Computed values

Crystal; Case; Method; Remark; 0 K thermochemical threshold energy [eV]
gas-phase ion-pair dissociation e⁻ + RuOBr2 → RuBr2⁺ + O⁻ + e⁻; -; r2SCAN-D4//ωB97X-D3(BJ); "not checked against measurements; a ground state's spin is unsure"; 12.21
dissociative electron attachment to gas-phase Co(OH)2 forming OH⁻ and Co(OH); -; PBE0-D3(BJ)//ωB97X-D3(BJ); not checked against measurements; 2.65
dissociative electron ionisation of an isolated WOBr2 molecule giving neutral WOBr, Br⁺ and 2 outgoing electrons; -; ωB97M-V//ωB97X-D3(BJ); "not checked against measurements; a ground state's spin is unsure"; 15.70
gas-phase ion-pair formation e⁻ + NHtBu → (CH3)2CNH⁺ + CH3⁻ + e⁻; parent molecule: tert-butylaminyl radical; r2SCAN-D4//ωB97X-D3(BJ); not checked against measurements; 9.47
dissociative electron ionisation of an isolated CHBr molecule giving neutral CH, Br⁺ and 2 outgoing electrons; -; B2GP-PLYP-D3(BJ)//ωB97X-D3(BJ); "this method's mean absolute error is over its lab check's limit; a ground state's spin is unsure"; 14.92
the gas-phase dissociative ionization e⁻ + NiOCl → NiCl⁺ + O + 2 e⁻; -; ωB97M-V//ωB97X-D3(BJ); "not checked against measurements; unsure, as CCSD(T) disagrees"; 12.45
gas-phase ion-pair formation e⁻ + BCl2(OPh) → BCl2⁺ + OPh⁻ + e⁻; -; PBE0-D3(BJ)//ωB97X-D3(BJ); not checked against measurements; 10.02
FeCl2⁻ formation by electron attachment to gas-phase FeOCl2 with loss of a neutral oxygen atom; -; ωB97M-V//ωB97X-D3(BJ); "not checked against measurements; unsure, as CCSD(T) disagrees"; -0.32